compound & space group & case & functional & remark & result \\
\hline
orthorhombic cesium gold bromide Cs$_{3}$Au$_{2}$Br & Immm, #71 & - & DFT (PBEsol) & - & hole mass (harmonic mean over directions) 0.833 m_e; shear modulus (Hill average) 4.86 GPa; Young's modulus (Hill average) 12.69 GPa; Poisson's ratio (Hill average) 0.304; longitudinal speed of sound in a polycrystal 1.810 km/s \\
orthorhombic copper lead telluride Cu$_{2}$PbTe$_{3}$ & Imm2, #44 & on the lattice of Cu2SnTe3 & optPBE-vdW & - & computed band gap 0.00 eV \\
tetragonal Ti-Ta-In compound Ti$_{3}$TaIn$_{2}$ & P4/mmm, #123 & at 5 GPa & hybrid DFT (HSE06) & - & lowest optical phonon at the zone centre (negative if imaginary) 102.3 cm⁻¹ \\
WZrS2Se2 & P3m1 & +1.6% biaxial strain in the (0001) plane & r2SCAN+rVV10 & - & lattice constant a 3.477 Å; lattice constant c 12.65 Å; density 6.234 g/cm³; mean distance to the nearest neighbour 2.548 Å; shortest distance from Se to its first shell of neighbours 2.582 Å; longest distance from Se to its first shell of neighbours 2.672 Å \\
BaEu4Y & P4/mmm & - & SevenNet-l3i5 (machine-learned potential) & - & elastic constant C44 8.76 GPa; Poisson's ratio (Hill average) 0.319; longitudinal speed of sound in a polycrystal 2.115 km/s; transverse speed of sound in a polycrystal 1.091 km/s; elastic Debye temperature 103.1 K \\
orthorhombic Ta-W compound TaW & Cmmm, #65 & - & DFT (PBEsol) & - & electron-phonon coupling constant λ 0.392; electrons' mean free path at 300 K 11.38 nm \\
tetragonal praseodymium iron silicide PrFeSi & P4/nmm, #129 & - & DFT (PBEsol) & - & volume 17.5 Å³/atom \\
cubic Nb-Fe-In compound NbFe$_{2}$In & Fm$\bar{3}$m, #225 & -1% biaxial strain in the (110) plane & OFR2 & - & density of states within about 0.2 eV of the Fermi level 0.235 states/eV per atom; mean Fermi velocity 1.424 10⁵ m/s; energy relative to the unstrained cell 3.980 meV/atom; mean in-plane stress, positive in tension -4.253 GPa \\
trigonal VInSbF$_{6}$ & P3, #143 & - & hybrid DFT (HSE06) & doubtful: it relaxed to a cell whose proportions differ from the given one's by over 8% & largest spin moment on one atom 2.414 μB \\
tetragonal PoAlGaSe$_{4}$ & I$\bar{4}$, #82 & - & PET-MAD-S 1.6 (machine-learned potential) & - & volume 27.5 Å³/atom \\
trigonal copper indium antimonide Cu$_{2}$InSb$_{2}$ & P$\bar{3}$m1, #164 & - & OFR2 & - & volume 21.7 Å³/atom \\
rhombohedral PbAs$_{2}$Te$_{4}$ & R$\bar{3}$m, #166 & on the lattice of GeAs2Te4 & rVV10 & - & computed smallest direct gap 0.292 eV \\
Ti3Ru4Ir & R-3m & - & rev-vdW-DF2 & doubtful: it includes the strain energy of another functional's geometry & formation energy -0.47 eV/atom \\
trigonal indium nickel vanadium bromide InNiVBr$_{6}$ & P312, #149 & - & DFT (r2SCAN) & not the ground state & density 4.760 g/cm³; mean distance to the nearest neighbour 2.604 Å; lattice constant a 6.637 Å; lattice constant c 6.438 Å; mean distance from the Ni site to its 6 nearest neighbours 2.550 Å \\
orthorhombic Hf$_{3}$ZrTi$_{2}$Au$_{3}$Cu$_{3}$ & Cmm2, #35 & - & vdW-DF-cx & - & density of states within about 0.4 eV of the Fermi level 0.558 states/eV per atom \\
rhombohedral sodium tin phosphide NaSnP & R3m, #160 & - & MACE-MPA-0 (machine-learned potential) & - & bulk modulus 33 GPa \\